Within r2SCAN on r2SCAN+rVV10 geometries, a C atom (in C8H19HfN2; bonded to H, N, C and Hf) of the adsorbed product of the step O-Hf(NEt2)3* → O-Hf(NEt2)(NEtCHMe)* + HNEt2 (earlier: Hf(NEt2)4 binds at O-H and loses NEt2 as HNEt2) on α-cristobalite SiO2(101) with 4.9 single silanols per nm² (coverage 0.61 per nm²) (remark: the product may have lower forms) is found to have a Bader atomic charge q(C) in the electronic ground state of -0.02 e, a Bader charge on core-ionised C, counting the hole's positive charge of -0.81 e and an extra electrons in the adsorbate's Bader volumes with the core hole relative to the ground state (overestimate of charge transfer) of 0.13.
Within r2SCAN on r2SCAN+rVV10 geometries, a C atom (bonded to 3 H and N; C-N 1.45 Å; one of 2 alike) of intact adsorbed SiMe2(NMe2)2 on Ru(0001) with a quarter monolayer of atomic oxygen adsorbed at hcp hollows in a (2×2) arrangement (surface coverage 0.99 nm⁻²) (remark: the hole is probably overscreened in this small cell) is found to have a Bader charge on core-ionised C, counting the hole's positive charge of -0.74 e and an extra electrons in the adsorbate's Bader volumes with the core hole relative to the ground state (overestimate of charge transfer) of 0.40.